Calculated properties

compound; symmetry; system; method; result
intermetallic Sc5Co4Ni; P4/mmm; -; HSE06 hybrid DFT; "average DOS within approximately ±0.2 eV of the Fermi level 0.336 states/eV per atom; near-EF spin polarization 14.58 %; maximum local spin moment 1.495 μ_B"
WCu3; Pm-3m; on the lattice of WRu3; SCAN; "average DOS within approximately ±0.2 eV of the Fermi level 1.031 states/eV per atom; average Fermi velocity 2.442 10⁵ m/s; near-EF spin polarization -58.23 %; maximum local spin moment 1.042 μ_B"
intermetallic CuCo2Al3; P4/mmm; lattice fixed to that of AgCo2Al3; DFT (PBEsol); average DOS within approximately ±0.2 eV of the Fermi level 0.449 states/eV per atom
intermetallic WMo8; I4/mmm; biaxially strained by +1.2% in the (100) plane; DFT (PBEsol); "average DOS within approximately ±0.2 eV of the Fermi level 0.612 states/eV per atom; ΔE vs. the undeformed cell 7.534 meV per atom; average in-plane stress (σxx + σyy)/2 (tensile > 0) 6.437 GPa"
intermetallic Mg3Ru; P63/mmc; -; HSE03; average DOS within approximately ±0.2 eV of the Fermi level 0.462 states/eV per atom
intermetallic Fe2CoNi3; P2/m; -; DFT (PBEsol); "average DOS within approximately ±0.2 eV of the Fermi level 0.770 states/eV per atom; near-EF spin polarization -55.93 %; maximum local spin moment 2.594 μ_B"
La4Pd2Zn2BC; I4/mmm; +2.4% [100] uniaxial strain, lateral dimensions fixed; rVV10; average DOS within approximately ±0.2 eV of the Fermi level 0.677 states/eV per atom
intermetallic NbW4Mo; C2/m; -3% axial strain in the [010] direction; DFT (PBEsol); "average DOS within approximately ±0.2 eV of the Fermi level 0.414 states/eV per atom; ΔE vs. the undeformed cell 14.83 meV per atom; uniaxial stress (+ tensile, − compressive) -9.928 GPa"
InGa2PSb2; P3m1; pressurized to 6 GPa; DFT (PBEsol); average DOS within approximately ±0.2 eV of the Fermi level 0.096 states/eV per atom
intermetallic Ta4Mo; R-3m; -; SCAN+rVV10; average DOS within approximately ±0.2 eV of the Fermi level 1.004 states/eV per atom
CaCu5; F-43m; on the lattice of LaCu5; DFT (PBEsol); "average DOS within approximately ±0.2 eV of the Fermi level 0.498 states/eV per atom; polarization-averaged intraband plasma energy 4.944 eV"
Cu2VS4; P-42m; +1.6% biaxial strain in the (001) plane; optB88-vdW; "average DOS within approximately ±0.2 eV of the Fermi level 0.802 states/eV per atom; ΔE vs. the undeformed cell 3.256 meV per atom; average in-plane stress (σxx + σyy)/2 (tensile > 0) 1.433 GPa"